Relaxed structures from a DFT study of a Si vacancy near the interface of Al2O3 on Si(001)

They can include metastable forms and reference structures, such as a clean host or a free molecule. Learned potentials proposed many of the starting structures, and made any amorphous part.

A periodic cell (Al54H4O93Si103, charge -4), relaxed in r2SCAN:
254
Lattice="10.8885 0 0 0 10.8885 0 0.0498 0.3116 31.9149" pbc="T T T"
O 4.089 7.055 0.111
Si 0.277 5.271 0.54
Si 6.04 10.4 0.517
Si 8.394 2.554 0.58
Si 5.154 5.881 0.573
Si 10.717 0.404 0.727
Si 2.597 3.179 0.713
Si 3.085 8.212 0.727
Si 7.771 8.73 0.674
Si 1.426 6.928 1.835
Si 6.906 1.3 1.871
Si 9.606 4.139 1.9
Si 6.858 6.928 1.889
Si 9.54 9.65 1.922
Si 1.457 1.534 1.971
Si 4.152 4.302 2.02
Si 4.34 9.652 2.012
Si 5.592 2.817 3.215
Si 8.26 5.549 3.244
Si 0.063 8.236 3.235
Si 2.872 0.136 3.251
Si 8.253 0.103 3.385
Si 0.041 2.83 3.365
Si 2.745 5.62 3.353
Si 5.574 8.241 3.398
Si 4.195 1.514 4.623
Si 1.448 9.642 4.568
Si 9.578 1.487 4.737
Si 6.983 4.134 4.672
Si 1.401 4.242 4.705
Si 9.654 6.834 4.695
Si 4.16 6.923 4.716
Si 6.925 9.595 4.745
Si 0.13 0.127 5.981
Si 5.531 0.135 6.013
Si 2.78 2.827 5.986
Si 5.562 5.516 5.994
Si 2.778 8.311 6.004
Si 8.3 8.227 6.055
Si 8.432 2.934 6.206
Si 10.876 5.38 6.211
Si 6.891 1.534 7.337
Si 4.125 4.22 7.34
Si 1.393 6.939 7.327
Si 1.264 1.653 7.369
Si 6.995 6.788 7.407
Si 4.141 9.668 7.359
Si 9.626 9.686 7.356
Si 10.231 3.611 8.104
Si 2.704 0.202 8.644
Si 8.248 0.182 8.707
Si 5.494 2.888 8.698
Si 2.753 5.595 8.7
Si 0.061 8.321 8.716
Si 5.548 8.254 8.697
Si 8.443 5.379 8.766
Si 1.174 4.244 9.839
Si 9.577 1.748 9.896
Si 4.065 1.55 10.011
Si 6.859 9.7 10.035
Si 6.84 4.265 10.085
Si 4.111 6.965 10.06
Si 9.542 7.006 10.077
Si 1.363 9.747 10.066
Si 5.483 0.218 11.342
Si 2.604 2.924 11.257
Si 10.854 0.295 11.351
Si 8.146 2.861 11.428
Si 5.496 5.643 11.438
Si 0.051 5.655 11.363
Si 2.724 8.344 11.396
Si 8.193 8.375 11.446
Si 4.076 4.187 12.626
Si 9.519 4.319 12.68
Si 4.172 9.704 12.654
Si 6.802 1.506 12.834
Si 1.376 1.566 12.758
Si 1.365 6.972 12.785
Si 6.894 6.986 12.849
Si 9.528 9.778 12.803
Si 2.832 0.138 14.002
Si 10.828 2.976 14.02
Si 2.803 5.545 13.982
Si 5.393 2.88 14.121
Si 10.864 8.335 14.133
Si 5.515 8.437 14.082
Si 8.264 5.589 14.207
Si 8.133 0.186 14.267
Si 4.131 6.994 15.247
Si 1.416 4.226 15.342
Si 1.433 9.708 15.345
Si 4.067 1.492 15.532
Si 9.481 1.711 15.51
Si 6.79 4.216 15.498
Si 9.575 6.985 15.665
Si 6.742 9.707 15.701
Si 0.457 0.651 16.376
Si 2.131 2.317 16.51
Si 5.672 5.93 16.616
Si 2.651 8.162 16.586
Si 0.5 5.855 16.717
Si 5.571 0.45 17.033
Si 7.922 2.76 16.999
Si 7.935 8.116 17.012
O 1.561 7.05 17.21
O 6.82 6.913 17.351
O 6.941 1.41 17.511
H 4.873 5.385 17.738
H 0.154 0.346 17.819
O 3.561 8.75 17.791
O 2.182 2.403 18.205
O 0.41 5.081 18.19
O 8.467 8.758 18.415
O 8.244 3.356 18.463
O 5.2 0.384 18.727
Al 1.59 0.876 19.185
Al 1.068 3.646 19.173
O 1.484 10.048 19.31
Al 6.994 0.909 19.356
Al 3.692 8.305 19.437
O 8.762 0.623 19.596
O 2.506 4.702 19.563
O 5.391 7.638 19.624
O 0.34 2.08 19.672
Al 1.148 6.072 19.681
O 5.443 4.695 19.833
O 7.916 5.626 19.854
Al 8.625 9.658 19.921
Al 6.256 6.183 19.978
O 2.232 7.493 20.023
Al 7.595 3.788 20.103
O 10.677 7.225 20.085
O 6.567 2.294 20.322
Al 0.84 8.792 20.348
Al 4.418 0.237 20.373
O 6.898 10.201 20.368
O 2.87 1.075 20.46
Al 3.903 4.435 20.54
Al 9.824 1.622 20.595
O 0.296 4.696 20.558
Al 9.109 6.651 20.679
O 4.256 9.433 20.698
O 10.144 9.633 20.815
Al 5.991 8.745 20.96
O 9.056 3.153 21.148
O 8.062 8.114 21.09
O 4.118 3.05 21.619
O 6.111 6.596 21.772
O 5.184 0.746 21.923
O 10.586 0.947 22.037
Al 2.802 1.896 22.021
Al 5.836 2.504 22.049
O 3.404 5.497 21.987
O 6.917 4.053 22.06
Al 10.421 4.445 22.103
O 1.36 9.219 22.12
O 9.079 5.709 22.221
O 1.514 3.104 22.37
Al 10.631 10.05 22.508
Al 4.653 6.463 22.728
O 6.184 9.135 22.738
O 7.354 1.666 22.901
Al 8.315 3.12 22.948
Al 2.169 4.638 22.947
Al 8.203 8.44 22.879
Al 6.646 10.931 22.873
O 0.714 5.598 23.052
Al 7.215 5.579 23.075
O 9.987 8.304 23.191
O 2.172 0.893 23.321
O 3.97 7.953 23.261
O 8.328 10.211 23.252
O 10.06 3.186 23.429
Al 2.418 8.763 23.401
Al 0.427 1.834 23.482
Al 10.896 6.98 23.94
O 5.29 2.734 23.973
O 5.474 5.577 23.985
O 7.643 7.151 23.955
O 10.738 10.822 24.24
O 7.947 4.351 24.3
Al 4.976 9.175 24.268
O 2.989 4.115 24.401
O 5.721 10.83 24.492
O 1.459 7.833 24.569
Al 4.74 4.209 24.698
O 3.191 9.752 24.722
Al 9.12 10.488 24.83
Al 2.131 0.452 25.08
Al 5.07 1.425 25.092
O 1.039 2.07 25.279
O 10.243 6.148 25.355
Al 8.869 5.046 25.59
Al 7.394 7.672 25.645
O 5.704 8.286 25.646
O 3.438 1.574 25.708
O 8.539 9.049 25.697
Al 2.31 3.177 25.854
O 8.543 0.617 26.174
Al 2 8.436 26.19
O 7.716 6.085 26.441
O 1.428 10.219 26.435
O 4.475 4.338 26.481
O 1.847 4.933 26.488
O 5.872 2.018 26.569
O 9.871 4.203 26.81
O 3.467 7.428 26.768
Al 0.286 5.726 26.909
Al 3.368 5.69 27.076
Al 7.354 1.375 27.186
O 0.798 7.51 27.165
Al 5.184 8.098 27.421
Al 8.221 9.747 27.362
Al 4.716 2.863 27.689
O 7.257 8.271 27.675
O 2.724 2.911 27.76
Al 0.419 10.836 27.777
O 9.928 9.706 27.943
Al 9.688 2.962 28.012
O 7.968 2.645 28.189
Al 7.622 6.57 28.174
O 7.051 10.88 28.209
O 10.612 1.491 28.346
O 5.656 6.534 28.27
O 4.695 9.428 28.365
O 9.451 6.859 28.513
Al 10.642 8.118 28.468
O 0.542 5.211 28.669
O 4.43 1.347 28.774
O 3.317 5.276 28.864
O 1.819 10.921 28.937
Al 2.699 1.533 28.962
O 5.605 3.777 28.952
Al 1.911 4.186 29.003
Al 5.458 10.744 29.145
O 7.975 5.209 29.292
Al 5.008 5.4 29.446
Al 7.283 3.63 29.561
Al 9.834 5.392 29.636
O 9.939 3.507 29.682
O 0.587 8.59 29.839
O 1.639 2.65 29.92
Al 10.838 2.045 30.243
Al 1.428 9.922 30.405
O 5.739 10.899 30.844
O 0.416 0.392 31.046
O 5.569 5.531 31.044
O 7.577 3.136 31.158
O 10.35 6.005 31.157
H 8.22 8.666 31.188
H 3.459 2.885 31.522
O 2.688 9.537 31.454
O 9.814 1.959 31.863
O 1.545 4.54 31.894

A periodic cell (Al54H4O93Si103, charge -4), relaxed in r2SCAN:
254
Lattice="10.8885 0 0 0 10.8885 0 0.0498 0.3116 31.9149" pbc="T T T"
O 4.114 7.129 0.079
Si 0.273 5.402 0.511
Si 6.073 10.457 0.526
Si 8.424 2.601 0.562
Si 2.628 3.311 0.641
Si 5.173 5.959 0.567
Si 10.758 0.478 0.704
Si 3.119 8.29 0.698
Si 7.812 8.813 0.678
Si 1.452 7.016 1.815
Si 6.935 1.377 1.874
Si 1.502 1.652 1.91
Si 9.659 4.189 1.865
Si 6.878 7.01 1.863
Si 9.565 9.76 1.928
Si 4.145 4.395 2
Si 4.361 9.72 2.008
Si 2.901 0.23 3.227
Si 5.591 2.893 3.175
Si 8.29 5.628 3.178
Si 0.109 8.382 3.203
Si 0.085 2.9 3.341
Si 2.746 5.693 3.338
Si 8.285 0.205 3.408
Si 5.596 8.31 3.392
Si 4.219 1.595 4.614
Si 6.966 4.244 4.593
Si 9.634 7.007 4.581
Si 1.471 9.773 4.593
Si 1.435 4.29 4.7
Si 4.157 6.997 4.694
Si 6.938 9.689 4.731
Si 9.654 1.567 4.756
Si 5.559 0.212 6.02
Si 2.816 2.877 6.01
Si 0.038 5.646 6.022
Si 5.548 5.587 5.965
Si 8.312 8.339 6.041
Si 2.794 8.383 5.997
Si 0.204 0.263 6.081
Si 8.357 3.003 6.102
Si 4.152 4.276 7.339
Si 6.895 6.958 7.347
Si 6.95 1.577 7.377
Si 1.46 6.976 7.355
Si 4.167 9.715 7.359
Si 9.678 9.751 7.363
Si 1.426 1.722 7.545
Si 9.808 4.251 7.561
Si 2.791 0.177 8.684
Si 5.503 2.902 8.694
Si 2.618 5.423 8.725
Si 8.258 5.61 8.693
Si 0.085 8.336 8.71
Si 5.499 8.302 8.703
Si 8.369 0.262 8.756
Si 0.814 3.634 9.39
Si 4.134 1.524 10.045
Si 9.806 1.724 10.014
Si 4.075 6.867 9.986
Si 6.924 9.71 10.003
Si 6.889 4.241 10.057
Si 9.595 6.981 10.065
Si 1.423 9.704 10.081
Si 0.089 5.43 11.149
Si 2.571 2.874 11.164
Si 5.546 0.173 11.341
Si 0.018 0.169 11.44
Si 8.227 2.834 11.403
Si 5.499 5.587 11.397
Si 2.755 8.252 11.375
Si 8.217 8.329 11.417
Si 4.064 4.111 12.562
Si 4.182 9.664 12.626
Si 9.553 4.315 12.653
Si 1.327 6.831 12.651
Si 1.434 1.519 12.752
Si 6.847 1.488 12.805
Si 6.888 6.947 12.809
Si 9.536 9.678 12.825
Si 2.806 5.493 13.927
Si 10.841 2.933 14.001
Si 2.854 10.973 14.026
Si 5.411 2.854 14.089
Si 10.882 8.217 14.099
Si 5.516 8.399 14.071
Si 8.266 5.551 14.194
Si 8.155 0.144 14.255
Si 4.13 6.933 15.218
Si 1.438 4.18 15.322
Si 1.436 9.626 15.321
Si 4.103 1.455 15.525
Si 9.506 1.655 15.504
Si 6.801 4.17 15.496
Si 9.587 6.922 15.661
Si 6.763 9.661 15.689
Si 0.484 0.585 16.363
Si 2.16 2.273 16.524
Si 5.674 5.88 16.616
Si 2.657 8.095 16.588
Si 0.507 5.778 16.727
Si 7.943 2.717 17.016
Si 7.955 8.075 17.011
Si 5.583 0.41 17.06
O 1.567 6.979 17.194
O 6.824 6.885 17.309
O 6.955 1.364 17.517
H 0.207 0.332 17.82
H 4.881 5.358 17.752
O 3.565 8.683 17.791
O 2.153 2.345 18.211
O 0.416 5.011 18.196
O 8.473 8.718 18.413
O 8.254 3.314 18.479
O 5.189 0.36 18.735
Al 1.578 0.826 19.221
Al 1.05 3.596 19.211
O 1.487 9.996 19.314
Al 6.994 0.874 19.381
Al 3.692 8.254 19.445
O 8.757 0.582 19.605
O 2.487 4.64 19.596
O 5.394 7.591 19.628
O 0.328 2.029 19.695
Al 1.138 6.02 19.709
O 5.407 4.661 19.855
O 7.902 5.583 19.87
Al 8.619 9.611 19.929
Al 6.24 6.132 20.022
O 2.227 7.441 20.021
Al 7.61 3.745 20.132
O 10.669 7.178 20.09
O 6.562 2.264 20.336
Al 4.415 0.203 20.397
Al 0.833 8.745 20.36
O 6.889 10.153 20.351
O 2.865 1.042 20.472
Al 9.807 1.578 20.619
Al 3.883 4.392 20.582
O 0.261 4.656 20.566
Al 9.104 6.601 20.704
O 4.253 9.394 20.692
O 10.141 9.59 20.813
Al 5.988 8.701 20.969
O 8.057 8.072 21.099
O 9.051 3.111 21.166
O 4.105 2.999 21.648
O 6.102 6.566 21.793
O 5.194 0.709 21.933
O 10.559 0.899 22.049
Al 2.764 1.869 22.035
O 3.392 5.454 22.019
Al 5.83 2.479 22.084
O 6.918 4.025 22.08
Al 10.434 4.4 22.138
O 1.342 9.163 22.125
O 9.077 5.665 22.244
O 1.494 3.091 22.38
Al 10.608 10.001 22.521
O 6.179 9.104 22.74
Al 4.645 6.423 22.752
O 7.356 1.634 22.915
Al 8.19 8.401 22.896
Al 6.649 10.897 22.887
Al 8.308 3.094 22.981
Al 2.168 4.601 23.004
Al 7.204 5.547 23.115
O 0.712 5.564 23.073
O 3.961 7.917 23.249
O 9.975 8.259 23.193
O 8.329 10.176 23.237
O 2.102 0.841 23.291
Al 2.406 8.713 23.407
Al 0.395 1.766 23.513
O 10.051 3.139 23.451
O 5.325 2.741 23.998
O 5.474 5.546 24.001
Al 10.885 6.946 23.962
O 7.623 7.127 23.985
O 10.706 10.784 24.249
O 7.95 4.33 24.338
Al 4.954 9.155 24.267
O 2.995 4.064 24.442
O 5.744 10.797 24.5
O 1.451 7.798 24.588
O 3.19 9.729 24.678
Al 4.742 4.199 24.765
Al 9.083 10.482 24.834
Al 2.138 0.394 25.056
Al 5.089 1.402 25.084
O 1.017 2.005 25.295
O 10.227 6.134 25.375
O 3.443 1.494 25.575
Al 8.844 5.065 25.632
Al 7.343 7.674 25.675
O 5.636 8.25 25.654
O 8.494 9.052 25.696
Al 2.29 3.109 25.881
O 8.508 0.629 26.164
Al 1.952 8.382 26.229
O 1.427 10.174 26.434
O 4.504 4.405 26.536
O 1.795 4.894 26.491
O 7.687 6.095 26.481
O 5.845 2.016 26.584
O 3.4 7.376 26.85
O 9.86 4.256 26.88
Al 0.285 5.695 26.95
Al 7.338 1.389 27.199
Al 3.27 5.612 27.174
O 0.718 7.497 27.173
Al 5.112 8.09 27.443
Al 8.189 9.758 27.364
O 2.851 2.791 27.599
Al 4.702 2.874 27.707
O 7.197 8.295 27.653
Al 0.418 10.86 27.755
O 9.909 9.739 27.93
Al 9.681 2.994 28.048
O 7.962 2.663 28.2
Al 7.558 6.611 28.208
O 7.037 10.895 28.222
O 5.627 6.564 28.341
O 10.579 1.507 28.361
O 4.668 9.445 28.381
Al 10.604 8.151 28.483
O 9.342 6.974 28.615
O 0.512 5.375 28.787
O 4.445 1.375 28.861
Al 2.7 1.638 28.912
O 1.817 11.009 28.909
O 5.588 3.796 28.977
O 3.255 5.257 28.996
Al 5.436 10.765 29.161
O 7.942 5.223 29.296
Al 4.98 5.402 29.485
Al 7.257 3.643 29.56
O 9.959 3.565 29.703
Al 1.754 4.555 29.729
Al 9.751 5.478 29.651
O 0.629 8.651 29.8
O 1.634 2.735 29.881
Al 10.857 2.063 30.197
Al 1.471 9.989 30.357
O 5.777 10.909 30.857
O 0.45 0.437 31.039
O 5.579 5.55 31.072
O 7.587 3.165 31.156
O 10.27 6.107 31.179
H 8.284 8.763 31.199
H 3.496 3.05 31.445
O 2.715 9.609 31.43
O 1.621 4.747 31.579
O 9.832 1.998 31.843

A periodic cell (Al54H4O93Si103, charge -3, net moment 1 μB), relaxed in r2SCAN:
254
Lattice="10.8885 0 0 0 10.8885 0 0.0498 0.3116 31.9149" pbc="T T T"
O 1.418 4.21 0.012
O 4.009 7.055 0.124
Si 5.977 10.409 0.524
Si 8.334 2.551 0.583
Si 0.212 5.267 0.551
Si 5.08 5.887 0.576
Si 10.664 0.407 0.724
Si 2.525 3.165 0.727
Si 7.705 8.742 0.671
Si 3.018 8.213 0.755
Si 6.825 1.318 1.879
Si 9.538 4.135 1.901
Si 1.353 6.92 1.853
Si 6.783 6.944 1.873
Si 9.472 9.658 1.923
Si 1.396 1.524 1.992
Si 4.062 4.31 2.023
Si 4.282 9.657 2.027
Si 5.451 2.804 3.218
Si 8.176 5.558 3.204
Si 10.887 8.254 3.236
Si 2.809 0.125 3.276
Si 8.189 0.123 3.38
Si 10.863 2.829 3.368
Si 2.662 5.612 3.376
Si 5.515 8.245 3.405
Si 6.82 4.185 4.582
Si 9.54 6.875 4.646
Si 1.386 9.638 4.591
Si 4.071 1.517 4.688
Si 9.54 1.479 4.742
Si 1.336 4.202 4.735
Si 4.076 6.931 4.708
Si 6.861 9.624 4.731
Si 0.075 0.107 6.017
Si 5.471 0.143 6.021
Si 8.175 2.899 6.033
Si 5.449 5.53 5.994
Si 2.717 8.295 6.029
Si 8.229 8.264 6.04
Si 2.636 2.793 6.118
Si 10.828 5.482 6.122
Si 6.86 1.488 7.378
Si 4.071 4.192 7.368
Si 1.365 6.903 7.386
Si 6.825 6.914 7.355
Si 4.106 9.66 7.365
Si 9.574 9.671 7.363
Si 1.194 1.488 7.575
Si 9.562 4.029 7.575
Si 2.75 0.134 8.704
Si 8.437 0.342 8.733
Si 5.489 2.882 8.705
Si 8.206 5.582 8.699
Si 0.058 8.335 8.72
Si 5.513 8.329 8.715
Si 2.684 5.495 8.762
Si 10.248 2.18 9.372
Si 4.121 1.515 10.038
Si 1.209 4.032 9.978
Si 4.124 6.92 10.046
Si 9.579 6.973 10.05
Si 6.975 9.768 9.965
Si 6.867 4.242 10.077
Si 1.414 9.687 10.108
Si 0.049 0.353 11.246
Si 8.408 2.869 11.198
Si 5.594 0.214 11.328
Si 0.093 5.605 11.347
Si 2.746 2.888 11.367
Si 5.554 5.635 11.426
Si 2.797 8.306 11.407
Si 8.256 8.384 11.4
Si 4.237 9.722 12.634
Si 6.982 1.568 12.695
Si 4.191 4.193 12.672
Si 9.547 4.315 12.663
Si 9.62 9.805 12.718
Si 1.435 1.517 12.764
Si 1.409 6.953 12.754
Si 6.943 7.009 12.813
Si 10.875 2.968 14.004
Si 2.855 5.544 13.987
Si 2.902 11.022 14.033
Si 5.55 2.881 14.089
Si 0.021 8.348 14.092
Si 5.561 8.447 14.073
Si 8.215 0.197 14.192
Si 8.315 5.61 14.197
Si 4.186 6.995 15.245
Si 1.464 4.22 15.332
Si 1.487 9.688 15.336
Si 4.168 1.511 15.512
Si 9.547 1.686 15.495
Si 6.875 4.226 15.513
Si 9.638 7.003 15.64
Si 6.824 9.724 15.658
Si 0.536 0.645 16.364
Si 2.219 2.324 16.522
Si 5.734 5.936 16.623
Si 2.697 8.149 16.599
Si 0.541 5.835 16.721
Si 5.633 0.457 17.041
Si 8.002 2.754 17.017
Si 8.008 8.14 16.995
O 1.609 7.025 17.192
O 6.88 6.951 17.299
O 7.004 1.407 17.51
H 0.258 0.396 17.821
H 4.951 5.411 17.762
O 3.593 8.743 17.805
O 2.196 2.391 18.209
O 0.438 5.065 18.19
O 8.521 8.777 18.402
O 8.314 3.345 18.482
O 5.232 0.393 18.716
Al 1.61 0.867 19.211
Al 1.081 3.64 19.197
O 1.498 10.04 19.313
Al 7.034 0.909 19.366
Al 3.721 8.287 19.45
O 8.796 0.622 19.604
O 2.515 4.689 19.581
O 5.422 7.622 19.628
O 0.364 2.073 19.691
Al 1.163 6.064 19.701
O 5.44 4.69 19.84
O 7.927 5.618 19.859
Al 8.653 9.656 19.922
Al 6.264 6.163 20.018
O 2.25 7.484 20.024
Al 7.638 3.779 20.117
O 10.692 7.219 20.087
O 6.595 2.296 20.319
O 6.922 10.194 20.342
Al 4.451 0.234 20.373
Al 0.857 8.786 20.358
O 2.899 1.068 20.464
Al 9.848 1.616 20.615
Al 3.912 4.429 20.56
O 0.296 4.693 20.561
Al 9.122 6.645 20.687
O 4.287 9.429 20.689
O 10.163 9.626 20.825
Al 6.023 8.745 20.954
O 8.072 8.11 21.088
O 9.081 3.147 21.164
O 4.135 3.04 21.628
O 6.123 6.584 21.793
O 5.217 0.74 21.917
Al 2.815 1.892 22.029
O 3.413 5.492 22.001
O 10.602 0.938 22.053
Al 5.856 2.501 22.053
O 6.935 4.048 22.064
Al 10.432 4.441 22.114
O 1.373 9.209 22.127
O 9.089 5.704 22.227
O 1.526 3.103 22.368
Al 10.642 10.038 22.523
Al 4.662 6.458 22.746
O 6.205 9.133 22.735
O 7.37 1.664 22.91
Al 8.206 8.437 22.884
Al 6.663 10.929 22.892
Al 8.33 3.116 22.965
Al 2.175 4.636 22.959
O 0.721 5.596 23.056
Al 7.222 5.572 23.088
O 9.993 8.296 23.192
O 2.181 0.892 23.326
O 3.98 7.954 23.262
O 8.343 10.208 23.261
O 10.075 3.184 23.441
Al 2.423 8.753 23.415
Al 0.44 1.833 23.491
Al 10.898 6.974 23.948
O 5.295 2.725 23.977
O 5.48 5.567 23.999
O 7.649 7.145 23.961
O 7.953 4.344 24.308
Al 4.979 9.173 24.272
O 10.753 10.803 24.255
O 2.989 4.111 24.413
O 5.724 10.825 24.494
O 1.461 7.825 24.581
Al 4.742 4.198 24.708
O 3.194 9.75 24.725
Al 9.131 10.477 24.843
Al 2.129 0.442 25.085
Al 5.066 1.418 25.095
O 1.038 2.062 25.284
O 10.242 6.145 25.362
Al 8.865 5.046 25.6
Al 7.391 7.667 25.649
O 5.701 8.281 25.647
O 3.436 1.568 25.712
O 8.539 9.04 25.706
Al 2.308 3.167 25.859
O 8.54 0.606 26.183
Al 1.993 8.43 26.205
O 7.707 6.081 26.446
O 1.429 10.214 26.448
O 4.468 4.327 26.489
O 1.839 4.921 26.508
O 5.864 2.007 26.575
O 9.863 4.202 26.817
O 3.461 7.422 26.769
Al 0.277 5.725 26.919
Al 3.365 5.685 27.078
Al 7.346 1.365 27.189
O 0.791 7.506 27.18
Al 5.176 8.095 27.423
Al 8.212 9.741 27.37
Al 4.706 2.851 27.691
O 7.242 8.269 27.681
O 2.708 2.896 27.759
Al 0.407 10.835 27.778
Al 9.673 2.959 28.014
O 9.92 9.703 27.951
O 7.954 2.642 28.186
Al 7.605 6.567 28.178
O 7.04 10.876 28.219
O 10.599 1.492 28.35
O 5.641 6.527 28.274
O 4.68 9.423 28.367
O 9.433 6.856 28.516
Al 10.627 8.113 28.479
O 0.519 5.206 28.68
O 4.411 1.341 28.776
O 3.301 5.267 28.861
Al 2.681 1.527 28.97
O 5.588 3.77 28.957
Al 1.894 4.177 28.968
O 1.796 10.917 28.953
Al 5.44 10.74 29.145
O 7.951 5.208 29.299
Al 4.988 5.392 29.446
Al 7.267 3.623 29.553
Al 9.809 5.39 29.637
O 9.908 3.503 29.69
O 1.619 2.655 29.918
O 0.555 8.58 29.863
Al 10.815 2.049 30.242
Al 1.387 9.923 30.414
O 5.687 10.901 30.851
O 0.377 0.401 31.053
O 5.506 5.531 31.058
O 7.53 3.132 31.157
O 10.296 6.007 31.167
H 8.164 8.684 31.189
O 2.615 9.555 31.504
H 3.395 2.861 31.551
O 9.756 1.951 31.879
